Calculated properties

- BaCaSn2O6 (Fm-3m): MACE-MPA-0 (machine-learned potential) min. optical phonon freq. at Γ (imag. as negative) -194.0 cm^-1
- SnCdSe2 (P4/mmm): PBE D(E) averaged from about 0.2 eV below to about 0.2 eV above E_F 0.196 states/eV per atom, ⟨v_F⟩ 7.015 10⁵ m/s